| compound | space group | system | functional | result |
|---|---|---|---|---|
| Mn$_{5}$CuGa$_{4}$ | P4/mmm | - | GGA-PBEsol | DOS near E$_{F}$ (about ±0.2 eV) 0.795 states/eV per atom; spin polarisation in the vicinity of the Fermi level -52.56 %; largest local magnetic moment (spin contribution) 2.602 μB |
| Ba$_{2}$FeIr$_{4}$Ge$_{3}$ | P$\bar{4}$m2 | - | r²SCAN | DOS near E$_{F}$ (about ±0.2 eV) 0.460 states/eV per atom; spin polarisation in the vicinity of the Fermi level -20.77 %; largest local magnetic moment (spin contribution) 3.304 μB |
| Ta$_{3}$PdPt$_{2}$ | P4/mmm | - | HSE06 | DOS near E$_{F}$ (about ±0.2 eV) 0.480 states/eV per atom |
| Mg$_{3}$Lu$_{4}$Al | P4/mmm | +1.2% biaxial strain in the (001) plane | GGA-PBEsol | DOS near E$_{F}$ (about ±0.2 eV) 0.838 states/eV per atom; strain energy per atom 0.812 meV atom⁻¹; mean biaxial stress (tension positive) 0.578 GPa |
| simple cubic barium bismuthate | - | at 16 GPa | r²SCAN | DOS near E$_{F}$ (about ±0.2 eV) 0.135 states/eV per atom |
| Mn$_{2}$Ti$_{2}$CSi$_{2}$ | I4/mmm | on the lattice of Mn2Zr2CSi2 | HSE06 | DOS near E$_{F}$ (about ±0.2 eV) 0.337 states/eV per atom; spin polarisation in the vicinity of the Fermi level -48.12 %; largest local magnetic moment (spin contribution) 3.508 μB |
| LaCuPb | P6$_{3}$mc | - | vdW-DF-cx | DOS near E$_{F}$ (about ±0.2 eV) 0.218 states/eV per atom |
| Pt$_{4}$RhCu$_{5}$ | C2/m | - | r²SCAN | DOS near E$_{F}$ (about ±0.2 eV) 0.801 states/eV per atom |